Computed values

A neutral vacant rubidium site in Rb2AgAuH6 (I4/mmm) (vs. pure elements, 40 atoms/cell) was studied in DFT-PBEsol, where its E_form equals 3.08 eV.

Within r²SCAN+D3(BJ)-ATM, FrOsF6 (R-3) is found to have a largest atomic spin magnetic moment of 1.671 μ_B.

Within hybrid DFT (HSE06), the (010) surface of HgZn2S3 (Cmc21) (10.2 Å film) is found to have a mean nearest-neighbour distance of 2.335 angstrom, a slab thickness d between the centres of the outermost atoms of 8.292 angstrom and a smallest interatomic separation of 2.225 angstrom.

Within PET-OMat-S (machine-learned potential), a neutral vacant palladium site (site 2 of 3) in MoPd5 (Cmmm) (in the molybdenum-rich limit, using a cell of 36 atoms) is found to have an E_form of 1.48 eV.

The (11-20) surface of Mn4ZnGaC2 (P-6m2) (4.3 Å film) was studied in BEEF-vdW, where its net magnetization equals 1.15 Bohr magnetons per atom.

Li substituting for Ag in AgCd (Pm-3m) (25% Li) was studied in AM05, where its electronic density of states near the Fermi level (within about 0.4 eV) equals 0.255 states/eV per atom.

Within PET-OMAD-S (machine-learned potential), Sc8Sn3GeSe4 (R-3m) is found to have a Θ_D (elastic) of 290.5 K.

Within hybrid DFT (HSE06), Sc5CN4(100) surface (I4/m) (film 10.7 angstroms in thickness) is found to have an electronic density of states near the Fermi level (within about 0.2 eV) of 0.245 states/eV per atom.